r²SCAN predicts that Ti5TaRh4 [P4/mmm] has a NN Ti–Rh separation of 2.66 angstrom and a NN Ti–Ta separation of 2.80 angstrom.
r²SCAN gives PtLiNaO3 [P2_1/m] a NN Li–O separation of 1.95 angstrom, a NN Pt–O separation of 1.99 angstrom and a NN Na–O separation of 2.28 angstrom.
r²SCAN gives AuPd2Hf2 [Cmcm] a NN Hf–Pd separation of 2.74 angstrom and a NN Hf–Au separation of 2.87 angstrom.
r2SCAN+rVV10 predicts that BaCs6Br8 [R-3] has a NN Ba–Br separation of 3.19 angstrom and a NN Cs–Br separation of 3.59 angstrom.
r²SCAN gives Mo3ScK3O12 [Pca2_1] a NN Mo–O separation of 1.73 angstrom, a NN Sc–O separation of 2.07 angstrom and a NN K–O separation of 2.65 angstrom.
r²SCAN predicts that ordered CaMg0.2Zn0.8 [P4/mmm] has a NN Ca–Zn separation of 3.14 angstrom and a NN Ca–Mg separation of 3.46 angstrom.
r²SCAN gives RbScO2 [P63/mmc] a NN Sc–O separation of 2.16 angstrom and a NN Rb–O separation of 2.83 angstrom.
r²SCAN predicts that SnTaRu2 [I4/mmm] has a NN Ru–Sn separation of 2.75 angstrom and a NN Ru–Ta separation of 2.75 angstrom.
r²SCAN predicts that ZnPd2Y5 [I4/mcm] has a nearest-neighbour Pd–Pd distance of 2.94 angstrom, a NN Y–Pd separation of 2.96 angstrom and a NN Y–Zn separation of 3.25 angstrom.
r²SCAN predicts that SnIrFeHf [F-43m] has a NN Fe–Sn separation of 2.77 angstrom, a NN Hf–Fe separation of 2.77 angstrom and a NN Hf–Ir separation of 2.77 angstrom.
r²SCAN predicts that Ni15CrSb4 [P4/mmm] has a NN Cr–Ni separation of 2.50 angstrom, a nearest-neighbour Ni–Ni distance of 2.50 angstrom and a NN Ni–Sb separation of 2.58 angstrom.
r²SCAN gives Ag2Gd [I4/mmm] a nearest-neighbour Ag–Ag distance of 3.02 angstrom and a NN Gd–Ag separation of 3.05 angstrom.